TiPt5P [P4/mmm], +3% biaxial strain in the (001) plane / PBEsol / average DOS within approximately ±0.2 eV of the Fermi level 0.682 states/eV per atom / ΔE vs. the undeformed cell 25.76 meV atom⁻¹ / mean in-plane stress σ∥ (positive = tensile) 8.687 GPa
CoNi3 [P63/mmc] / PBEsol / average DOS within approximately ±0.2 eV of the Fermi level 1.534 states/eV per atom / spin polarisation near the Fermi level -79.31 % / maximum site-projected spin moment 1.723 μB; vs experiment: CoNi3 (Fm-3m): ordered moment = 1.9 μB (for Co, neutron diffraction)
AlPS2 [P2/c] / r2SCAN / average DOS within approximately ±0.2 eV of the Fermi level 0.206 states/eV per atom
CoCuTi [I4mm], at 7.5 gigapascals / LDA (VWN) / average DOS within approximately ±0.2 eV of the Fermi level 0.760 states/eV per atom / mean carrier speed at the Fermi energy 2.116 10⁵ m/s / maximum site-projected spin moment 0.000 μB
PtS4Ta [P2/m] / PBEsol / average DOS within approximately ±0.2 eV of the Fermi level 0.544 states/eV per atom
InNbS3 [P21/m], (100) plane strained biaxially by +1% / rev-vdW-DF2 / average DOS within approximately ±0.2 eV of the Fermi level 0.206 states/eV per atom / ΔE vs. the undeformed cell 1.291 meV atom⁻¹ / mean in-plane stress σ∥ (positive = tensile) 1.145 GPa
epsilon-NNi3 / r2SCAN+rVV10 / average DOS within approximately ±0.2 eV of the Fermi level 0.569 states/eV per atom
B1 CeN, biaxially strained by +1% in the (111) plane, cell otherwise fixed / LAK / average DOS within approximately ±0.2 eV of the Fermi level 1.294 states/eV per atom / mean carrier speed at the Fermi energy 1.981 10⁵ m/s / ΔE vs. the undeformed cell 3.354 meV atom⁻¹ / mean in-plane stress σ∥ (positive = tensile) 3.271 GPa
GeTe3Tl [P21/m] / HSE06 / average DOS within approximately ±0.2 eV of the Fermi level 0.264 states/eV per atom
Cd3Se2Sn2Te3 [C2/m], biaxially strained by +1.5% in the (001) plane, cell otherwise fixed / r2SCAN / average DOS within approximately ±0.2 eV of the Fermi level 0.061 states/eV per atom / ΔE vs. the undeformed cell 3.668 meV atom⁻¹ / mean in-plane stress σ∥ (positive = tensile) 1.337 GPa
Ge4La2LiNi [Amm2] / MVS / average DOS within approximately ±0.2 eV of the Fermi level 0.315 states/eV per atom
gupeiite (Fe3Si) / r2SCAN+SOC / average DOS within approximately ±0.2 eV of the Fermi level 0.697 states/eV per atom / maximum site-projected spin moment 2.574 μB / largest orbital moment magnitude on any atom 0.038 μB; vs experiment: ordered moment = 2.3 μB (D03, for Fe, B site, approximate, neutron diffraction)
SZr [P4/nmm] / HSE06 / average DOS within approximately ±0.2 eV of the Fermi level 0.506 states/eV per atom / mean carrier speed at the Fermi energy 6.222 10⁵ m/s
PPbZr2 [P63/mmc] / r2SCAN / average DOS within approximately ±0.2 eV of the Fermi level 0.724 states/eV per atom
AgAl5Co2Ni2 [P2/m], constrained to the Co2Ni2CuAl5 lattice / r2SCAN / average DOS within approximately ±0.2 eV of the Fermi level 0.358 states/eV per atom / maximum site-projected spin moment 0.787 μB
ReIr8 [I4/mmm] / HSE12 / average DOS within approximately ±0.2 eV of the Fermi level 0.422 states/eV per atom